{"formula": "wurtzite GaN", "sg": "P63mc", "case": "Ge on Ga's site next to interstitial N, net spin 1 μB at charge +1 and 0 μB at charge 0", "xc": "HISS + one-dimensional multiphonon theory with HSE06 coupling", "remark": "other routes probably dominate; such values missed their lab check badly, and real capture can be far faster", "direct multiphonon electron capture cross-section at 300 K, charge state +1 [cm²]": 2.2e-20}
{"formula": "α-Al2O3", "sg": "R-3c", "case": "Hf on Al's site next to Hf on Al's site, charge +1, spin 1/2, about D3 symmetry", "xc": "HSE06", "total spin population on the Al atoms [electrons]": 0.02, "total spin population on the Hf atoms [electrons]": 0.67, "total spin population on the O atoms [electrons]": 0.31}
{"formula": "gaseous SiEtF", "case": "name: ethylfluorosilicon", "xc": "binary-encounter-Bethe (BEB) theory on G0W0 levels//ωB97X-D3(BJ)", "remark": "not checked against measurements", "total electron-impact ionization cross section Q_ion(70 eV) [Å²]": 10.2, "total electron-impact ionization cross section Q_ion(100 eV) [Å²]": 10.0, "total electron-impact ionization cross section Q_ion(200 eV) [Å²]": 8.00, "total electron-impact ionization cross section Q_ion(500 eV) [Å²]": 4.73, "total electron-impact ionization cross section Q_ion(1000 eV) [Å²]": 2.88}
{"formula": "gas-phase ligand exchange CrO2Cl2 + Al(N(CH3)2)3 → CrO2(N(CH3)2)Cl + Al(N(CH3)2)2Cl", "xc": "ωB97X-D3(BJ)", "S(TS) − S(separated reactants) at 298 K and 1 bar on the singlet spin surface [J/(mol K)]": -174.1, "ΔZPE‡ (singlet, relative to separated reactants) [kJ/mol]": 1.9}